Computed values

Si(100)-(2×1), with one F on each dimer atom, surface Si atom (bonded to F and 3 Si, and to N of the adsorbate; 1.1 Å below the adsorbate-free surface's top heavy atom) beside intact adsorbed Sn(NMe2)4, coverage 0.85 per nm² by r2SCAN+rVV10 (remark: at best metastable, as a reacted form is lower) -> bonded Si–F distance 1.76 Å, minimum bond distance r<sub>min</sub>(Si–Si) 2.38 Å, d<sub>max</sub>(Si–Si) 2.54 Å, silicon–nitrogen bond distance to the adsorbate 1.91 Å